Task: estimate the r2SCAN meta-GGA result for Ag4Cd3Zn (space group P4/mmm).
Answer: rigidity modulus 21 GPa and Young's modulus (Y) 58 GPa

Task: estimate the r2SCAN meta-GGA result for Bi3LaNb2O11PbTe (space group P2_1).
Answer: ε∞ 7.69, lowest optical phonon frequency at Γ 25 1/cm and highest Γ-point phonon frequency including LO–TO splitting 871 1/cm

When AgI (cubic) is measured, the band gap is 2.8 eV. When AgI (phase not stated) is measured, the density is 5.71 g/cm³ (298 K). When AgI (wurtzite, P63mc) is measured, the band gap is 2.8 eV (300 K).
Q: What does HSE06 hybrid DFT give for NaCl-type AgI?
A: The theoretical minimum direct band gap is 3.38 eV, the theoretical band gap with SOC is 1.57 eV, the theoretical density is 6.68 g/cm^3 and the energy relative to competing phases is 90 meV per atom.

Task: estimate the HSE06 hybrid DFT result for BeCuLiS4Si (space group I-4).
Answer: formation energy -0.97 eV atom⁻¹

Q: What does r2SCAN+rVV10 give for the (110) surface of CsI2Cl5 (space group P-1)?
A: The surface formation energy is 0.15 J/m².

Q: What does r2SCAN meta-GGA give for Ba2ScSbO6 (space group Fm-3m) (temperature: 300)?
A: The r2SCAN-BTE phonon thermal conductivity at 300 K, maximised over all directions is 9.28 W/mK, the Tr(κL)/3 of the isotopically pure material at 300 K (BTE, r2SCAN functional) is 9.33 W/mK, the four-phonon scattering rate of heat-carrying phonons normalized to their total rate at 300 K (Boltzmann equation, r2SCAN functional) is 7.0 %, the phonon mean-free-path at a normalised accumulated thermal conductivity of 0.5 at 300 K (Peierls–Boltzmann equation, r²SCAN) is 63.8 nm, the lattice thermal conductivity κa at 300 K from r2SCAN BTE calculations is 9.28 W/mK and the phonon thermal conductivity along b at 300 K from r²SCAN Boltzmann transport calculations is 9.28 W/mK.

Q: What does perturbation theory (r2SCAN) give for CuGe2P3 (space group Cc) (temperature: 600, bands: hse06, carriers: electrons, doping: 19)?
A: The clamped-ion permittivity ε∞ used for AMSET transport calculations is 15.9.

Q: What does HSE06 hybrid DFT give for Na3BeF5 (space group I4/mcm)?
A: The theoretical band gap Eg is 8.43 eV.

Q: What does r2SCAN meta-GGA give for the (201) surface of GeSi (space group P21)?
A: The surface formation energy is 1.34 J/m².

Task: estimate the r2SCANh result for CdP4Si2Zn (space group I-4).
Answer: formation energy -0.35 eV atom⁻¹

Task: estimate the r2SCAN meta-GGA result for OOsRe3 (space group P-3m1).
Answer: magnetic moment per atom 0.00 Bohr magnetons per atom

Q: What does r2SCAN, from the Fermi surface give for LiO3Y2 (space group Immm)?
A: The average unscreened plasma frequency is 3.59 eV.